DFT results

1. Ag3Cl2Br (Immm): revPBE V/N 24.8 Å³/atom
2. GaCo6InN2 (P4/mmm): DFT-PBE magnetic moment 0.45 μB per atom
3. Ba₃SiSe (P3m1, #156): DFT-PBE heat of formation -0.79 eV per atom
4. HfVTi₂O₈ (Cmmm, #65), in the unit cell of HfNbTi₂O₈: DFT-PBEsol average nearest-neighbor distance 1.970 Å, ⟨dNN⟩ (V site, 6-fold coordination) 1.962 Å